Calculated properties

RPBE gives Mn segregated at the Σ3 (111)[1$\bar{1}$0] symmetric tilt grain boundary in fcc Cu (one impurity atom per 0.66 nm²) (remark: the same calculation in r2SCAN missed its lab check) a segregation energy from a substitutional site in bulk Cu (negative if bound) (most stable site) of 0.02 eV.

r²SCAN predicts that Pd segregant at the Ta-terminated Cu(111)/WC-type TaN(0001) coincidence interface (substitutional on Cu (1.1 Å from the interface plane, one solute per 0.66 nm²), 4:3 commensurate cells, misorientation 30°, TaN strains -0.6% and -0.6%) (remark: not checked against measurements; an idealized interface, with no sites tried inside the TaN) has a segregation energy from a substitutional site in bulk Cu (negative if bound) of 0.18 eV.

r²SCAN gives Co at the Cu(111)/TiN(111) coincidence interface with N-terminated TiN (substituting at the most open Cu lattice site, areal density one solute per 0.66 nm², 4:3 cell matching, rotation angle 30°, TiN in-plane strains of -2.4% and -2.4%) (remark: not checked against measurements; an idealized interface, with no sites tried inside the TiN) a segregation energy from a substitutional site in bulk Cu (negative if bound) of -0.01 eV.

r²SCAN predicts that interfacial Bi in the Cu(111)/Al$_{2}$O$_{3}$(0001) coincidence interface (alpha polymorph of Al$_{2}$O$_{3}$, O-terminated) (substitutional on Cu (2.7 Å from the interface plane, one solute per 0.72 nm²), 13:4 commensurate cells, misorientation 13.9°, Al$_{2}$O$_{3}$ strains -4.2% and -4.2%) (remark: not checked against measurements; an idealized interface, with no sites tried inside the Al2O3; the host has moments that may be an artifact) has a segregation energy from a substitutional site in bulk Cu (negative if bound) of -0.38 eV.

RPBE gives Ti at the Cu/β-Si$_{3}$N$_{4}$ coincidence phase boundary, (111) plane of Cu against (0001) plane of β-Si$_{3}$N$_{4}$ (solute coverage 1 atom per 0.50 nm², 9:1 coincidence cell, 0° rotation, Si$_{3}$N$_{4}$ strained -0.3% and -0.3%) (remark: not checked against measurements; an idealized interface, with no sites tried inside the Si3N4) a segregation energy from a substitutional site in bulk Cu (negative if bound) (most stable site) of -0.89 eV.